Task: estimate the r²SCAN result for Sn24Pb2Cu27Sb4 [C2/m, monoclinic].
Answer: net magnetic moment 0.00 μB/atom